Computed values

## Zr-substituted perovskite SrTiO$_{3}$ (3 Zr on Ti sites per 8 formula units), quasi-random site occupation (one cell), zero-stress geometry
HSE06 on r2SCAN+rVV10 geometries results
remark: not checked against measurements
relative energy ΔE referenced to 0.625 perovskite SrTiO$_{3}$ and 0.375 perovskite SrZrO$_{3}$: 77.1 meV per formula unit